compound	case	functional	remark	0 K thermochemical threshold energy [eV]
dissociative electron attachment to gas-phase FSO3H yielding SO2(OH)⁻ + F	parent molecule: fluorosulfonic acid	PBE0-D3(BJ)//ωB97X-D3(BJ)	not checked against measurements	1.35
the gas-phase dissociative electron attachment e⁻ + ZnHCl → ZnCl + H⁻	-	B2GP-PLYP-D3(BJ)//ωB97X-D3(BJ)	not checked against measurements	2.78
gas-phase dissociative electron attachment e⁻ + BMe2(OiPr) → BMe(OiPr)⁻ + CH3	-	CCSD(T)//ωB97X-D3(BJ)	not checked against measurements	4.09
RuF2(NH2) + F⁺ + 2e⁻ channel in the electron ionization of gas-phase RuF3(NH2)	-	r2SCAN-D4//ωB97X-D3(BJ)	not checked against measurements; a ground state's spin is unsure	21.60
the gas-phase dissociative ionization e⁻ + Bi(vinyl)2 → Bi(vinyl) + C2H3⁺ + 2 e⁻	-	CCSD(T)//ωB97X-D3(BJ)	not checked against measurements	10.74
gas-phase dissociative ionization e⁻ + Si(OH)2(OMe)2 → Si(OH)2(OMe)⁺ + OCH3 + 2 e⁻	-	ωB97M-V//ωB97X-D3(BJ)	not checked against measurements	11.69
gas-phase dissociative electron attachment e⁻ + MoO2(NMe2) → MoO(NMe2)⁻ + O	-	PBE0-D3(BJ)//ωB97X-D3(BJ)	not checked against measurements	5.81
the gas-phase dissociative ionization e⁻ + nPrSH → CH2CH2SH⁺ (rearranged) + CH3 + 2 e⁻	parent molecule: 1-propanethiol	CCSD(T)//ωB97X-D3(BJ)	not checked against measurements	10.45
gas-phase dissociative attachment (e + SiF3(OAc) → OAc + SiF3⁻)	-	B2GP-PLYP-D3(BJ)//ωB97X-D3(BJ)	not checked against measurements	3.02
gas-phase dissociative ionization e⁻ + BMe2Br → BMe2⁺ + Br + 2 e⁻	-	ωB97M-V//ωB97X-D3(BJ)	not checked against measurements	10.42
gas-phase dipolar dissociation e⁻ + Cr(PF3) → Cr⁺ + PF3⁻ + e⁻	-	ωB97M-V//ωB97X-D3(BJ)	not checked against measurements	7.11
gas-phase ion-pair formation e⁻ + SnMe3(CH2Ph) → SnMe3⁺ + CH2Ph⁻ + e⁻	-	r2SCAN-D4//ωB97X-D3(BJ)	not checked against measurements	7.83